## Ti5Ge3O (P6_3/mcm), Zr on the Ti site (ZrTi) (8-fold site), 1 in 20
r2SCAN+SOC results
electronic density of states near the Fermi level (within about 0.4 eV): 0.540 states/eV per atom

## LaNiP (P63/mmc), Zn substituting for Ni, 1 in 12
PBEsol+DMFT results
largest paramagnetic-state d-shell local moment at long times: 0.055 μB
maximum short-time (τ = 0) d-shell moment: 0.998 μB

## ZnBa (Pm-3m), (110) surface, 5.6 Å film
vdW-DF3-opt1 results
E_vac − EF: 2.62 eV

## A15 V3Sb (Pm-3n), As on the Sb site (As_Sb), 1 in 8
PBEsol+DMFT results
largest paramagnetic-state d-shell local moment at long times: 0.170 μB
maximum short-time (τ = 0) d-shell moment: 1.908 μB